First-principles data

PBEsol on HSE06 geometries gives B on Ga's site next to Fe on Ga's site in wurtzite GaN (P63mc) (charge +1, spin 3, about C1 symmetry, nucleus: Ga with 4 N at 1.93 to 1.95 Å, 5.5 Å from the atom with the most spin) (remark: a state with opposed spins is lower; not HSE06's ground state) a ⁶⁹Ga quadrupolar coupling constant CQ of 11.2 MHz and a Voronoi atomic spin population ρ of -0.001 electrons.